First-principles data

| Formula | Space group | Method | Formation energy [eV per atom] |
|---|---|---|---|
| triclinic O2SbCl2F6 | P-1 | r²SCAN+rVV10 | -1.54 |
| monoclinic U2MnK3Se6 | C2/m | r²SCAN+rVV10 | -1.49 |
| Sr2VWO6 | Fm-3m | r²SCAN+U | -2.86 |
| orthorhombic Au3AgCa | Cmcm | DFT (r2SCAN) | -0.43 |